Computed values

t-ZrO2 (112) slab in vacuum (P42/nmc, 8 cation layers), Miller indices referred to a 3.6 × 3.6 × 5.2 Å cell, NH substituted for O, 1 per 37 Å² surface cell on each side / r²SCAN+rVV10 (remark: the same calculation in HSE06 missed its lab check; it may have no barrier to the lower form; sensitive to the arrangement of H; only metastable; the k-mesh can miss a band edge) / ionisation energy (from the bulk band edge, mean of both faces): 7.14 eV
t-HfO2 (110) slab in vacuum (P42/nmc, 8 cation layers), top and bottom surfaces each with 2 H2O added per 26 Å², Miller indices of the 3.6 × 3.6 × 5.2 Å cell / HSE06 on r²SCAN+rVV10 geometries (remark: not checked against measurements; it may have no barrier to the lower form; sensitive to the arrangement of H; only metastable; the k-mesh can miss a band edge) / ionisation energy (mean of both faces): 6.63 eV / electron affinity (mean of both faces): 0.69 eV / calculated band gap (counting any surface states): 5.9 eV
isolated slab with 5 metal-atom layers built from bulk P21/c Hf0.5Zr0.5O2 in the (-111) orientation, clean (2×1) slab, Hf planes alternating with Zr planes / r²SCAN+rVV10 (remark: not checked against measurements; the k-mesh can miss a band edge) / ionisation energy (mean of both faces): 6.83 eV / electron affinity (mean of both faces): 2.85 eV / calculated band gap (counting any surface states): 4.0 eV